First-principles data

We ran r2SCAN meta-GGA on La4IrPtAu2 [P2/m] and found that its heat of formation is -0.96 eV atom⁻¹. We ran r2SCAN+rVV10 on Tl3U3PuTe8 [R-3m] and found that its heat of formation is -0.92 eV atom⁻¹. When Hg4OF6 [P6_3mc, No. 186] is calculated with r2SCAN meta-GGA, the heat of formation is -1.40 eV atom⁻¹. When BaAu6Sn2 [P4/mmm] is calculated with r2SCAN meta-GGA, the heat of formation is -0.33 eV atom⁻¹. When HfCu3Si2 [C2/m, No. 12] is calculated with r2SCAN meta-GGA, the heat of formation is -0.33 eV atom⁻¹. When La3Pt2ZnIn3 [P-62m, No. 189] is calculated with r2SCAN meta-GGA, the heat of formation is -0.94 eV atom⁻¹. When ordered YSe0.5S0.5 [R3m, No. 160] is calculated with r2SCAN meta-GGA, the heat of formation is -2.15 eV atom⁻¹. We ran r2SCAN meta-GGA on Na3PdAs3 [C2/m, No. 12] and found that its heat of formation is -0.51 eV atom⁻¹. When Ba3CaSb2O6 [P-3m1] is calculated with r2SCAN meta-GGA, the heat of formation is -2.39 eV atom⁻¹. When Cs2CdSiSe4 [Fddd, No. 70] is calculated with r2SCAN+rVV10, the heat of formation is -1.04 eV atom⁻¹. When Fr3ScO3 [C2/m] is calculated with r2SCAN+rVV10, the heat of formation is -2.17 eV atom⁻¹. When Sr5Al5Si [P-6m2, No. 187] is calculated with r2SCAN meta-GGA, the heat of formation is -0.31 eV atom⁻¹. When Cs2Al(NO3)5 [P3_121, No. 152] is calculated with r2SCAN meta-GGA, the heat of formation is -0.94 eV atom⁻¹. We ran r2SCAN+rVV10 on C12H15NO4 [P-1, No. 2] and found that its heat of formation is -0.23 eV atom⁻¹. When NdPdTl [P-62m, No. 189] is calculated with r2SCAN meta-GGA, the heat of formation is -0.72 eV atom⁻¹. We ran r2SCAN+rVV10 on Cs2Ag2HfS4 [C222, No. 21] and found that its heat of formation is -1.23 eV atom⁻¹. When FeNi2B [Pnma] is calculated with r2SCAN meta-GGA, the heat of formation is -0.20 eV atom⁻¹. When SrCd2Ge2 [I4/mmm] is calculated with r2SCAN meta-GGA, the heat of formation is -0.36 eV atom⁻¹. When KBrCl6 [C2/m] is calculated with r2SCAN+rVV10, the heat of formation is -0.69 eV atom⁻¹. When Zr4Ru7As6 [Im-3m, No. 229] is calculated with r2SCAN meta-GGA, the heat of formation is -0.78 eV atom⁻¹. When SrZnGe2 [Cmcm, No. 63] is calculated with r2SCAN meta-GGA, the heat of formation is -0.46 eV atom⁻¹. When Sc3NpS6 [P2_1/m, No. 11] is calculated with r2SCAN meta-GGA, the heat of formation is -2.18 eV atom⁻¹. We ran r2SCAN meta-GGA on LiNbFeSn [F-43m, No. 216] and found that its heat of formation is -0.11 eV atom⁻¹. We ran r2SCAN+rVV10 on Pd3AuTe8 [C2/m, No. 12] and found that its heat of formation is -0.27 eV atom⁻¹. When Np2ZrS6 [C2/m, No. 12] is calculated with r2SCAN+rVV10, the heat of formation is -1.77 eV atom⁻¹. We ran r2SCAN+rVV10 on La4BiSe3 [I4/mmm, No. 139] and found that its heat of formation is -1.99 eV atom⁻¹. We ran r2SCAN meta-GGA on CaScIrO6 [P-31c, No. 163] and found that its heat of formation is -2.08 eV atom⁻¹. When WMo2Te2S4 [P3m1, No. 156] is calculated with r2SCAN+rVV10, the heat of formation is -0.65 eV atom⁻¹. We ran r2SCAN meta-GGA on Sc3Au5 [P4/mmm, No. 123] and found that its heat of formation is -0.86 eV atom⁻¹. When ZrPd5As [P4/mmm, No. 123] is calculated with r2SCAN meta-GGA, the heat of formation is -0.66 eV atom⁻¹. We ran r2SCAN meta-GGA on Sc4BC4 [P4/mmm, No. 123] and found that its heat of formation is -0.60 eV atom⁻¹. When ordered Y3PTe1.5Se0.5 [C2/m, No. 12] is calculated with r2SCAN+rVV10, the heat of formation is -1.83 eV atom⁻¹.